Computed values

half-Heusler YPdSb
functional: r2SCAN+rVV10
ρ: 7.50 g cm⁻³
formation energy with respect to competing phases: -130 meV per atom
cohesive energy: 5.10 eV atom⁻¹

Sr₄Bi₂O (space group I4mm)
functional: r2SCAN+rVV10
ρ: 5.95 g cm⁻³
formation energy with respect to competing phases: -72 meV per atom
cohesive energy: 3.97 eV atom⁻¹

cubic SrF₂
functional: r²SCAN
ρ: 4.30 g cm⁻³
formation energy with respect to competing phases: -872 meV per atom
cohesive energy: 5.42 eV atom⁻¹
experimental value: density 4.24 g/cm³ (293 K), cohesive energy 1534 kJ/mol (atomization energy of the solid, per formula unit)

AgMg₂GaSe₄ (space group Pmn2₁)
functional: r²SCAN
ρ: 4.39 g cm⁻³
formation energy with respect to competing phases: 7 meV per atom
cohesive energy: 3.41 eV atom⁻¹

PrSc₇Hf₈N₁₆ (space group C2/m)
functional: r²SCAN
ρ: 9.24 g cm⁻³
formation energy with respect to competing phases: 37 meV per atom
total DOS at the Fermi energy: 0.21 per eV per atom

cubic pyrochlore Y₂Ge₂O₇
functional: r2SCAN+rVV10
ρ: 5.97 g cm⁻³
formation energy with respect to competing phases: -60 meV per atom
cohesive energy: 6.27 eV atom⁻¹

Ni9Cu3Zn4N4 (space group Pm-3m)
functional: r²SCAN
ρ: 8.12 g cm⁻³
cohesive energy: 4.01 eV atom⁻¹
total DOS at the Fermi energy: 0.464 per eV per atom

RuGe₈Te₂ (space group P3̄m1)
functional: r²SCAN
ρ: 5.95 g cm⁻³
formation energy with respect to competing phases: 78 meV per atom
cohesive energy: 3.84 eV atom⁻¹
total DOS at the Fermi energy: 0.02 per eV per atom

Pt₅ZnSe (space group P4/mmm)
functional: r²SCAN
ρ: 16.55 g cm⁻³
formation energy with respect to competing phases: 137 meV per atom
cohesive energy: 4.83 eV atom⁻¹
total DOS at the Fermi energy: 0.38 per eV per atom

Ti2TaO2N (space group Pm)
functional: r²SCAN
ρ: 8.42 g cm⁻³
cohesive energy: 6.93 eV atom⁻¹
total DOS at the Fermi energy: 0.101 per eV per atom

BaAl₂O(BO₃)₂ (space group R32)
functional: r²SCAN
ρ: 3.02 g cm⁻³
formation energy with respect to competing phases: 18 meV per atom
cohesive energy: 6.52 eV atom⁻¹

Li₁₃Nb₁₆O₃₂ (space group P3̄m1)
functional: r²SCAN
ρ: 5.62 g cm⁻³
formation energy with respect to competing phases: 44 meV per atom
cohesive energy: 6.10 eV atom⁻¹
total DOS at the Fermi energy: 0.14 per eV per atom